First-principles data

[BEEF-vdW] tetragonal BaGeLi2O4 (space group I-42m), (100) facet, 5.4 Å film (remark: doubtful: it includes the strain energy of another functional's geometry): surface energy = 0.7 J/m²